At the GGA-PBEsol level, Hf on Au's site at the 1/2⟨110⟩ 60° dislocation in Au [Fm-3m] (Burgers vector 1/2⟨110⟩, line along ⟨110⟩, glide plane (111), one defect per 8.7 Å of line) shows a shortest interatomic distance to Hf in the bulk crystal of 2.87 Å and a Löwdin charge of Hf in the bulk of -0.19 e.